Computed values

Crystal, Case, Functional, Remark, log10 of the uptake rate ratio of Cu(111) to HfO2 at 150 °C, log10 of the uptake rate ratio of Cu(111) to HfO2 at 250 °C, log10 of the uptake rate ratio of Cu(111) to HfO2 at 350 °C
"pair of bare Cu(111) and, as its reference, amorphous HfO2 with 6.7 OH/nm²", "initial uptake of tetrakis(dimethylamido)zirconium with no inhibitor, partial pressure of the precursor: 10 Pa", transition-state theory on optB88-vdW//r2SCAN+rVV10 (no better than guessing on published processes), "r2SCAN+rVV10 missed its lab check on sticking probabilities; first steps on ideal surfaces, not a film's selectivity; one patch of a glass that a learned potential made; this approach missed its lab check on selectivity; uptake on Cu(111) may be too high; uptake on HfO2 may be too high", 0.0, -0.1, -0.9